Computed values

We ran r2SCAN on LaY2N3 (C2/m) and found that its principal EFG component V_zz at the La site is -2.84 ×10²¹ V/m², its η_Q(La) is 0.11, its size of the La NMR quadrupolar coupling C_Q is 14.2 MHz and its highest NQR transition frequency for La is 3.03 MHz.
When LaNp3Rb4Se8 (R-3m) is calculated with r2SCAN+rVV10, the principal EFG component V_zz at the La site is 4.29 ×10²¹ V/m², the η_Q(La) is 0.00, the size of the La NMR quadrupolar coupling C_Q is 21.4 MHz and the highest NQR transition frequency for La is 4.58 MHz.
When NbNi5O24P6 (R3) is calculated with r2SCAN+U, the principal EFG component V_zz at the Nb site is -1.52 ×10²¹ V/m², the η_Q(Nb) is 0.00, the size of the Nb NMR quadrupolar coupling C_Q is 11.7 MHz and the highest NQR transition frequency for Nb is 1.96 MHz.
When As2Sc6Se3Sn (C2/m) is calculated with r2SCAN, the principal EFG component V_zz at the Sn site is 3.79 ×10²¹ V/m², the η_Q(Sn) is 0.49, the principal EFG component V_zz at the As site is 0.56 ×10²¹ V/m², the η_Q(As) is 0.69, the size of the As NMR quadrupolar coupling C_Q is 4.24 MHz and the highest NQR transition frequency for As is 2.28 MHz.
We ran r2SCAN on BaO6RuV (P312) and found that its principal EFG component V_zz at the O site is 3.86 ×10²¹ V/m², its η_Q(O) is 0.34, its size of the O NMR quadrupolar coupling C_Q is 2.39 MHz and its highest NQR transition frequency for O is 0.702 MHz.
When GaMn2O7Sr2Y (Ima2) is calculated with r2SCAN+U, the principal EFG component V_zz at the Mn site is 10.2 ×10²¹ V/m², the η_Q(Mn) is 0.20, the size of the Mn NMR quadrupolar coupling C_Q is 81.1 MHz, the highest NQR transition frequency for Mn is 24.1 MHz, the principal EFG component V_zz at the Ga site is -8.12 ×10²¹ V/m² and the η_Q(Ga) is 0.04.
We ran r2SCAN on PdPt2Zn3Zr3 (P-62m) and found that its principal EFG component V_zz at the Zr site is 4.04 ×10²¹ V/m², its η_Q(Zr) is 0.97, its size of the Zr NMR quadrupolar coupling C_Q is 17.2 MHz, its highest NQR transition frequency for Zr is 4.57 MHz, its principal EFG component V_zz at the Pd site is 2.94 ×10²¹ V/m² and its η_Q(Pd) is 0.00.
When AgAuP2Sr2 (P-6m2) is calculated with r2SCAN, the principal EFG component V_zz at the Sr site is -0.94 ×10²¹ V/m², the η_Q(Sr) is 0.00, the size of the Sr NMR quadrupolar coupling C_Q is 6.91 MHz, the highest NQR transition frequency for Sr is 1.15 MHz, the principal EFG component V_zz at the Ag site is 24.7 ×10²¹ V/m² and the η_Q(Ag) is 0.00.
When AcHfNpO6 (P-31c) is calculated with r2SCAN+U, the principal EFG component V_zz at the O site is 0.88 ×10²¹ V/m², the η_Q(O) is 0.48, the size of the O NMR quadrupolar coupling C_Q is 0.543 MHz and the highest NQR transition frequency for O is 0.156 MHz.
When Ba2(C2O4)2·7H2O (C2/c) is calculated with r2SCAN+rVV10, the principal EFG component V_zz at the Ba site is -4.43 ×10²¹ V/m², the η_Q(Ba) is 0.80, the size of the Ba NMR quadrupolar coupling C_Q is 25.3 MHz and the highest NQR transition frequency for Ba is 13.9 MHz.
We ran r2SCAN+rVV10 on C36H20Fe4O12P2S2 (P-1) and found that its principal EFG component V_zz at the P site is 3.98 ×10²¹ V/m², its η_Q(P) is 0.13, its principal EFG component V_zz at the S site is 18.0 ×10²¹ V/m², its η_Q(S) is 0.38, its size of the S NMR quadrupolar coupling C_Q is 30.3 MHz and its highest NQR transition frequency for S is 15.5 MHz.
When Ga2Ir3La3 (Cmcm) is calculated with r2SCAN, the principal EFG component V_zz at the Ga site is 4.81 ×10²¹ V/m², the η_Q(Ga) is 0.27, the size of the Ga NMR quadrupolar coupling C_Q is 19.9 MHz and the highest NQR transition frequency for Ga is 10.1 MHz.
We ran r2SCAN+rVV10 on C15H11N5O (P-1) and found that its principal EFG component V_zz at the O site is 19.1 ×10²¹ V/m², its η_Q(O) is 0.23, its size of the O NMR quadrupolar coupling C_Q is 11.8 MHz and its highest NQR transition frequency for O is 3.52 MHz.
We ran r2SCAN+rVV10 on AmTe2Tl (R-3m) and found that its principal EFG component V_zz at the Tl site is -2.53 ×10²¹ V/m², its η_Q(Tl) is 0.00, its principal EFG component V_zz at the Te site is 8.27 ×10²¹ V/m² and its η_Q(Te) is 0.00.
We ran r2SCAN+rVV10 on At2Cl4Cs2Pd (I4/mmm) and found that its principal EFG component V_zz at the Cl site is 19.5 ×10²¹ V/m², its η_Q(Cl) is 0.07, its size of the Cl NMR quadrupolar coupling C_Q is 38.6 MHz and its highest NQR transition frequency for Cl is 19.3 MHz.
We ran r2SCAN on La2MgRh4Bi3 (P-4m2) and found that its principal EFG component V_zz at the La site is 4.45 ×10²¹ V/m², its η_Q(La) is 0.05, its size of the La NMR quadrupolar coupling C_Q is 22.2 MHz, its highest NQR transition frequency for La is 4.75 MHz, its principal EFG component V_zz at the Mg site is -0.17 ×10²¹ V/m² and its η_Q(Mg) is 0.00.